Computed values

We ran r2SCAN+rVV10 on acetylacetone (enol) adsorbed on amorphous SiO2 with 4.1 Si-CH3 per nm² (coverage 0.69 per nm², intact) (remark: one small patch, and a learned potential made the glass; at best metastable, as a reacted form is lower in r2SCAN+rVV10) and found that its deformation energy of the surface is 0.07 eV, its deformation energy of the adsorbate is 0.02 eV, its interaction energy of the deformed adsorbate and surface is -0.78 eV and its nonlocal dispersion term of the adsorption energy is -0.54 eV. When aniline adsorbed on hydroxylated monoclinic HfO2(-111), with 2.3 terminal OH and 2.3 bridging OH per nm² (coverage 0.76 per nm², intact) is calculated with r2SCAN+rVV10, the deformation energy of the surface is 0.24 eV, the deformation energy of the adsorbate is 0.03 eV, the interaction energy of the deformed adsorbate and surface is -1.96 eV and the nonlocal dispersion term of the adsorption energy is -0.46 eV. When atomic Br adsorbed on Si(100)-(2×1), with one OH and one H on each dimer, and every OH on the same side of the row (coverage 0.85 per nm²) is calculated with r2SCAN+rVV10 (remark: a self-trapped state could be lower; the gap nearly closes, so it's sensitive to the cell and method), the deformation energy of the surface is 0.40 eV, the interaction energy of the deformed adsorbate and surface is -1.93 eV, the nonlocal dispersion term of the adsorption energy is -0.19 eV, the zero-point energy change on adsorption is 0.02 eV and the highest harmonic wavenumber of the adsorbate is 108 cm-1. We ran r2SCAN+rVV10 on Si$_{2}$H$_{6}$/α-Al$_{2}$O$_{3}$(0001) (clean surface) (coverage 0.73 per nm², intact) (remark: at best metastable, as a reacted form is lower in r2SCAN+rVV10) and found that its deformation energy of the surface is 0.13 eV, its deformation energy of the adsorbate is 0.14 eV, its interaction energy of the deformed adsorbate and surface is -1.08 eV and its nonlocal dispersion term of the adsorption energy is -0.29 eV.